{"formula": "Li3TeO3(OH) bilayer", "xc": "r2SCAN+rVV10", "remark": "this method failed a lab check: normal stiffness", "interfacial normal stiffness [GPa/nm]": 63.0}
{"formula": "Au(111) on top of ZnF2(110)", "xc": "r2SCAN+rVV10 with HSE06 band edges", "n-type Schottky barrier [eV]": 1.49}
{"formula": "P4/mmm FePt(001) on Fm-3m PbSe(100)", "xc": "r2SCAN+rVV10", "remark": "this method failed a lab check: work of separation", "work of separation per unit area [J/m2]": 1.98}
{"formula": "Ra(110) [Im-3m] deposited on Bi4Ge3O12(110) [I-43d]", "xc": "r2SCAN+rVV10 with HSE06 band edges", "remark": "this method failed a lab check: a barrier's change between two metals on one substrate", "p-type Schottky barrier [eV]": 3.69}
{"formula": "MoS2 monolayer covered by Hf0.8Mg0.2O1.8", "xc": "dielectric-dependent PBE0", "remark": "a learned potential made the glass; this method failed its lab check", "calculated Eg,ins [eV]": 6.188}
{"formula": "InGaSb2(100) [P-4m2] [zincblende (110)]/HgCdTe2(112) [P-4m2] [zincblende (110)], fit 4", "xc": "r2SCAN+rVV10 with HSE06 band edges", "remark": "not checked against measurements", "valence-band edge of InGaSb2 above that of HgCdTe2 [eV]": 0.41, "conduction-band edge of InGaSb2 above that of HgCdTe2 [eV]": 0.09}
{"formula": "P4/nmm CuMnAs(100) on P-3m1 Tm2O2S(0001)", "xc": "r2SCAN+rVV10 with HSE06 band edges", "remark": "this method failed a lab check: a barrier's change between two metals on one substrate; 4f levels left out", "n-type Schottky barrier [eV]": 1.83, "p-type Schottky barrier [eV]": 2.30}
{"formula": "Ir on O-terminated diamond(001)", "xc": "r2SCAN with HSE06 band edges", "remark": "this method failed its lab check", "n-type Schottky barrier [eV]": 2.79, "p-type Schottky barrier [eV]": 2.51}
{"formula": "CuI(110) [F-43m]/InGaAs2(100) [P-4m2] [zincblende (110)]", "xc": "r2SCAN+rVV10 with HSE06 band edges", "remark": "not checked against measurements", "valence-band edge of CuI above that of InGaAs2 [eV]": -0.44, "conduction-band edge of CuI above that of InGaAs2 [eV]": 1.56}
{"formula": "ScSi/GaN(0001)", "xc": "r2SCAN with HSE06 band edges", "remark": "this method failed its lab check", "n-type Schottky barrier [eV]": 1.09, "p-type Schottky barrier [eV]": 2.06}
{"formula": "Fm-3m PbTe(100) on Cmc21 Rb2S3(110)", "xc": "r2SCAN+rVV10 with HSE06 band edges", "valence-band edge of PbTe above that of Rb2S3 [eV]": 0.37}
{"formula": "Pm-3m PrMg(100) on P63/mmc Al5C3N(0001)", "xc": "r2SCAN+rVV10 with HSE06 band edges", "remark": "this method failed a lab check: a barrier's change between two metals on one substrate; 4f levels left out", "n-type Schottky barrier [eV]": 0.26, "p-type Schottky barrier [eV]": 2.04}